r²SCAN predicts that the 121Sb Mössbauer spectrum of Pt9CrSb2 (P4/mmm) has an isomer shift at Sb nuclei (InSb standard) of 0.63 mm/s, a Sb quadrupole interaction eQV_zz of -0.54 mm/s, an electric field gradient (EFG) V_zz at antimony nuclei of 1.22 ×10²¹ V/m² and a (V_xx − V_yy)/V_zz at the Sb site of 0.00.

r²SCAN predicts that the 121Sb Mössbauer spectrum of Y2Ag3SbSe6 (C2/m) has an isomer shift at Sb nuclei (InSb standard) of -7.71 mm/s, a Sb quadrupole interaction eQV_zz of -1.08 mm/s, an electric field gradient (EFG) V_zz at antimony nuclei of 2.47 ×10²¹ V/m² and a (V_xx − V_yy)/V_zz at the Sb site of 0.77.